With r2SCAN meta-GGA, we obtain for Nb4WMo5 (P4/mmm) a lattice constant a of 3.205 Å and a lattice constant c of 16.07 Å.
Calculations on In substituting for Pt in L10 CoPt (P4/mmm) (12.5% In) with r2SCAN meta-GGA yield a lattice constant a of 2.693 Å, a lattice constant c of 3.754 Å, a mean distance from the doped site to its 12 nearest neighbours of 2.737 Å and a change in volume per atom of 1.934 %.
Calculations on VPt4S3Se7 (Cm) with rVV10 yield a lattice constant a of 22.03 Å, a lattice constant b of 3.707 Å, a lattice constant c of 8.313 Å and a β of the conventional cell of 111.6 °.
With r2SCAN meta-GGA, we obtain for Si substituting for Bi in cubic K3Bi (Fm-3m) (1 in 8) a lattice constant a of 8.584 Å, a mean distance from the doped site to its 8 nearest neighbours of 3.630 Å and a change in volume per atom of -0.680 %.